First-principles data

Al3BO6 (P21/m) | HSE06 | calculated electronic band gap: 6.57 eV
Lu6MgPt7 (R-3), (07-72) surface | r²SCAN | work function φ: 3.44 eV
C$_{3}$Re$_{4}$Tc (P-6m2) | r²SCAN | mean atomic volume: 11.1 A^3/atom
NNd$_{5}$Se$_{4}$ (P2$_{1}$/m) | r²SCAN | shear modulus: 43 GPa | Young's modulus E: 108 GPa